compound; space group; system; theory; mean width of the phonons, as a share of their frequency, at 600 K by the Boltzmann equation in a learned potential [%]
MoMg₃O₆; R3̄; temperature: 600; Boltzmann equation in PET-MAD, on a structure that the potential relaxed and DFT didn't; 10.85